Simulation summary

atomic Cl on PtSi(011), Si termination, axis convention b < a < c, precovered by 7.6 Pt per nm², 1.58 nm² cell by rev-vdW-DF2 (remark: the surface itself rearranges; the layer has a lower arrangement that the search missed) → shortest bond from adsorbate Cl to surface Si 2.07 Å
atomic Cl adsorbed on Si-terminated tetragonal WSi2(112) precovered with 14.5 O per nm², 1.24 nm² cell by rev-vdW-DF2 (remark: the surface itself rearranges; the layer rearranges into a higher form than its reference, and a lower one may exist; the layer has a lower arrangement that the search missed; may include a further rebuilding of the surface) → shortest bond from adsorbate Cl to surface Si 2.02 Å